Calculated properties

Calculations on Y2IrPdIn4 (space group Amm2) with r2SCAN meta-GGA yield a states at the Fermi level per eV per atom of its element (Y 4d) of 0.79, a states at the Fermi level per eV per atom of its element (Ir 5d) of 0.40, a states at the Fermi level per eV per atom of its element (Pd 4d) of 0.15, a states at the Fermi level per eV per atom of its element (In 5s) of 0.042 and a states at the Fermi level per eV per atom of its element (In 5p) of 0.39.

With r2SCAN meta-GGA, we obtain for lanthanum gold germanide (La<sub>2</sub>Au<sub>3</sub>Ge<sub>5</sub>) (space group Ibam, #72) a states at the Fermi level per eV per atom of its element (La 5d) of 0.28, a states at the Fermi level per eV per atom of its element (La 4f) of 0.12, a states at the Fermi level per eV per atom of its element (Au 5d) of 0.090, a states at the Fermi level per eV per atom of its element (Ge 4s) of 0.060 and a states at the Fermi level per eV per atom of its element (Ge 4p) of 0.25.